{"compound": "three-step thermal ALD of Rh on Rh(100) using MeCpRh(CHD), then O2, then H2", "system": "doses: 10 Pa for 2 s then 100 Pa for 10 s then 100 Pa for 10 s, with 5 s purges, chd: 1,3-cyclohexadiene", "method": "a mean-field microkinetic model on r2SCAN+rVV10//rev-vdW-DF2 (worse than guessing on published processes)", "remark": "this model missed its lab check; the model has no sink for the precursor's carbon, so any that stays limits growth; saturation is unsure, as dense layers rebuild the surface; no growth of Rh; that may be false, as this functional puts deposition too far uphill; a gap in growth may be false, as a full layer can jam in the model", "net Rh gain per ALD cycle at a substrate temperature of 200 °C [atoms/nm²]": 0.011}